First-principles data

tetragonal Pd$_{5}$TiSi in No. 123
functional: DFT (r2SCAN)
formation energy: -0.69 eV/atom

monoclinic Al$_{14}$Ca$_{11}$O$_{32}$ in No. 5
functional: DFT (r2SCAN)
formation energy: -3.30 eV/atom